Computed values

anatase TiO$_2$ supercell of 12 formula units containing 3 substitutional Ga (Ti site) and 1 interstitial Ga, lowest-energy configuration in the search, zero-stress geometry, symmetry P1, a ≤ b along the parent anatase axes, single-domain crystal at constant strain, 0 K by PBEsol (remark: the same calculation in r2SCAN+rVV10 missed its lab check) -> mean static permittivity 40.6, static permittivity along a 57.0, static permittivity along b 41.6, static permittivity along c 23.3
polar o-phase of ZrO$_2$ (Pca2_1) with Si substituting 3.12% of the cations and 1.56% of the O sites left vacant without charge compensation, stress-free, Zr$_{31}$SiO$_{63}$ SQS supercell, one configuration by PBEsol (remark: not checked against measurements) -> mean static permittivity (at fixed strain) 26.7, mean optical permittivity 5.89, static permittivity along the long axis a (at fixed strain) 22.8, static permittivity along b (at fixed strain) 29.2, static permittivity along the polar axis c (at fixed strain) 28.2